DFT results

When gaseous GeHFCl (name: chlorofluorogermyl radical) is calculated with ωB97M-V//ωB97X-D3(BJ), the Ge 4p share of the extra electron's orbital in the relaxed anion is 40 %, the Ge 4s share of the extra electron's orbital in the relaxed anion is 22 %, the H 1s share of the extra electron's orbital in the relaxed anion is 15 %, the Cl 3p share of the extra electron's orbital in the relaxed anion is 14 %, the F 2p share of the extra electron's orbital in the relaxed anion is 7 % and the root-mean-square radius of the extra electron's orbital in the relaxed anion is 1.9 Å.